Simulation summary

At the PET-OMat-S (machine-learned potential) level, Ga substituting for Ge (3-fold site) in Co2Hf3Ge4 [C2/m] (1 in 16) shows a substitution energy of 0.19 eV.